crystal  symmetry  theory  heat of formation [eV/atom]
ZnAu2I4  I-42m  r2SCAN+rVV10  -0.2
DyCuIn  P-62m  r2SCAN  -0.5